At the SevenNet-l3i5 (machine-learned potential) level, a neutral N vacancy (next to 2 Hf and 4 Zr) in HfZrN2 (P-1) (32-atom cell, from the pure elements) shows a formation energy of 3.11 eV.

At the revTPSS level, a neutral H interstitial in AgAl (P3m1) (32-atom cell, Ag-rich) (remark: doubtful: it includes the strain energy of another functional's geometry) shows a formation energy of 0.89 eV.